Simulation summary

[r²SCAN] LaAgIn in Imm2: resistivity times mean free path along worst axis = 42.9 ×10⁻¹⁶ Ω m²
[r²SCAN] Ca3AuGa2 in Cmmm: resistivity times mean free path along worst axis = 14.8 ×10⁻¹⁶ Ω m²
[r²SCAN] Ta2MnFe3 in P63/mmc: resistivity times mean free path along worst axis = 32.8 ×10⁻¹⁶ Ω m², spin polarisation of current = 2 %
[r²SCAN] Sc2Ni3PtSi4 in P-4m2: resistivity times mean free path along worst axis = 19.9 ×10⁻¹⁶ Ω m²
[r²SCAN] Y2RuSn in P4/mmm: resistivity times mean free path along worst axis = 21.4 ×10⁻¹⁶ Ω m²
[r²SCAN] ZrCo2B2 in I4/mmm: resistivity times mean free path along worst axis = 13.0 ×10⁻¹⁶ Ω m²
[r²SCAN] TaMo9 in P21/m: resistivity times mean free path along worst axis = 8.32 ×10⁻¹⁶ Ω m²
[r²SCAN] TiFe14Al in Cmmm: resistivity times mean free path along worst axis = 14.2 ×10⁻¹⁶ Ω m², spin polarisation of current = 48 %
[r²SCAN] Sc2RuZn in P4/mmm: resistivity times mean free path along worst axis = 11.3 ×10⁻¹⁶ Ω m²
[r2SCAN+rVV10] Ba3Pd4Bi2As2 in P-3m1: resistivity times mean free path along worst axis = 648 ×10⁻¹⁶ Ω m²
[r²SCAN] Sc3Zn2Al in P4/mmm: resistivity times mean free path along worst axis = 18.7 ×10⁻¹⁶ Ω m²
[r²SCAN] Ti3ZnC2 MAX phase: resistivity times mean free path along worst axis = 55.9 ×10⁻¹⁶ Ω m²
[r²SCAN] SrCu2In in R-3m: resistivity times mean free path along worst axis = 35.3 ×10⁻¹⁶ Ω m²
[r2SCAN+rVV10] Ba8Au2O in C2/m: resistivity times mean free path along worst axis = 84.8 ×10⁻¹⁶ Ω m², spin polarisation of current = -21 %
[r²SCAN] UGa2 in P6/mmm: resistivity times mean free path along worst axis = 36.0 ×10⁻¹⁶ Ω m²
[r²SCAN] ordered Ta1.5Nb1.5Ir in Pmm2: resistivity times mean free path along worst axis = 16.7 ×10⁻¹⁶ Ω m²
[r²SCAN] SrAu2InGa in P4/nmm: resistivity times mean free path along worst axis = 37.5 ×10⁻¹⁶ Ω m²
[r²SCAN] Y2Pd3ZnGe4 in P-4m2: resistivity times mean free path along worst axis = 22.2 ×10⁻¹⁶ Ω m²
[r²SCAN] CaNiAgGe in P4/nmm: resistivity times mean free path along worst axis = 20.3 ×10⁻¹⁶ Ω m²
[r²SCAN] BaNiS2 in P4/nmm: resistivity times mean free path along worst axis = 123 ×10⁻¹⁶ Ω m²
[r²SCAN] La5NiZn2 in Pbam: resistivity times mean free path along worst axis = 53.7 ×10⁻¹⁶ Ω m²
[r²SCAN] Ca2PdP3 in P21/c: resistivity times mean free path along worst axis = 75.5 ×10⁻¹⁶ Ω m²
[r²SCAN] Ag5In in Cmmm: resistivity times mean free path along worst axis = 10.8 ×10⁻¹⁶ Ω m²
[r²SCAN] Sc2RuAg2 in I4/mmm: resistivity times mean free path along worst axis = 19.1 ×10⁻¹⁶ Ω m²